Simulation summary

Crystal; Space group; Case; Functional; Remark; Result
orthorhombic (Pca2_1) Hf0.5Zr0.5O2(001) ferroelectric capacitor with W(110) electrodes at zero bias; -; 8 cation planes thick, ordered alloy, at +1% biaxial strain, bcc W strained to fit the film, abrupt single-domain model, polarization counted from cubic fluorite; PBEsol with a finer k-mesh on r2SCAN+rVV10 geometries; "the same calculation in r2SCAN+rVV10 missed its lab check; includes any change in the interface's bonding"; ΔΦB for electrons (P away from electrode − P toward electrode) -0.50 eV
rhombohedral ZnInGaO4 (indium gallium zinc oxide); R3m, #160; Sr_In; hybrid DFT (HSE06); not checked against measurements; highest stable defect charge state 1 e
adsorbed N monomer on ML 1T-ZrS2; -; -; r2SCAN+rVV10; the adatom is metastable, as it's lower once it enters or rearranges the surface; "nearest-neighbour distance to S at the preferred adsorption site 1.64 Å; had at the global-minimum site (zero at the clean surface's outermost atom) 0.86 Å; Bader charge at the most stable site -1.00 e; absolute value of the Hirshfeld-projected spin moment on the adatom, most stable site 0.56 μ_B"
zinc-blende indium(III) phosphide; F-43m, #216; As_In, charge +1, spin 1/2, about Td symmetry, nucleus: As with 4 P at 2.45 to 2.47 Å, part of the defect, 2.45 Å from the atom with the most spin; r2SCAN on HSE06 geometries; -; "⁷⁵As NQCC 0.00 MHz; integrated spin magnetization in the atom's Voronoi volume 0.057 electrons"
tetragonal strontium titanium oxide; I4/mcm, #140; Mn_Ti, charge 0, spin 3/2, about C1 symmetry, nucleus: O with 1 Mn at 1.88 Å, 1 Ti at 2.04 Å and 3 Sr at 2.65 to 2.78 Å, 1.88 Å from the atom with the most spin; PBEsol on HSE06 geometries; "some of the distortion may be the host's own; its structure isn't quite that of the measured centre"; "¹⁷O A_iso 0.03 MHz; anisotropic ¹⁷O hyperfine coupling constant b (A∥ = a + 2b) 3.36 MHz; ¹⁷O NQCC -4.15 MHz; integrated spin magnetization in the atom's Voronoi volume 0.062 electrons"
SiO2 on Si3N4; -; "N atom (bonded to 2 Si at 1.73 to 1.76 Å and 1 P at 1.76 Å; bonded to the added P; 1.9 Å into the amorphous Si3N4 from the interface) at a Si dangling bond (backed by three N) with P in place of the Si (charge 0; 2.1 Å into the amorphous Si3N4 from the interface) in a stack"; PBEsol ΔSCF on HSE06 geometries; "atoms' shifts narrowly missed their lab check; one small model of the interface"; "N 1s chemical shift relative to the same atom in the absence of the defect 0.01 eV; N 1s chemical shift due to initial-state effects, relative to the same atom in the defect-free system 0.19 eV; final-state term of ΔEB(N 1s) relative to the same atom in the defect-free model -0.18 eV"
unsupported (001) nanosheet comprising 5 cationic layers of orthorhombic Pca21-ZrO2; -; polar axis c, bare, faces named by its polarization as cut; r2SCAN+rVV10; "not checked against measurements; the film left that phase as it relaxed, and what it became depends on the search"; "half the slab's total excess 2D stress along the 5.06 Å lattice vector (tensile positive) 0.79 N/m; surface excess stress per side of the slab, at right angles to the 5.06 Å cell axis (negative if compressive) 5.48 N/m; abs. excess shear stress (per face, along the 5.06 Å cell axis) 0.60 N/m"
bare (1-102)-oriented α-Al2O3 substrate; -; ordered monolayer of the phosphonic acid C6H7O3P (R-PO(OH)2 → RPO3H* + H*, R = phenyl, H* on a surface anion); optB88-vdW on rev-vdW-DF2 geometries; "this kind of calculation missed its lab check; at one density or more, protons moved, so the layer isn't quite the equation's product"; grafting density σ with the lower energy per molecule (tested at 2.74 and 4.11) 4.11 molecules/nm²